Computed values

compound	system	functional	result
gaseous CuCp(SMe2)	-	PBE0-D3(BJ)	shortest Cu-C distance (centre to ligand) 2.161 Å; longest Cu-C distance (centre to ligand) 2.238 Å; Cu-S distance (centre to ligand) 2.123 Å; intrinsic atomic orbital charge on the central Cu 0.71 e; Bader charge on the central Cu 0.45 e
the reaction Ru(C6H6)(chd)(g) + 31/2 O2(g) → Ru(s) + 12 CO2(g) + 7 H2O(g)	chd: 1,3-cyclohexadiene	CCSD(T) with measured sublimation enthalpies	reaction enthalpy at 298 K -69.58 eV